Simulation summary

PBE predicts that ordered Al0.25In0.75 in Pm-3m (remark: doubtful: the cell and its end members may not have kept one structure) has an energy of mixing from Al and In in the Fm-3m structure of 122.7 meV/atom.
LDA predicts that ordered Al0.5In0.5 in P4/mmm (remark: doubtful: it includes the strain energy of another functional's geometry) has an energy of mixing from Al and In in the Fm-3m structure of 148.5 meV/atom.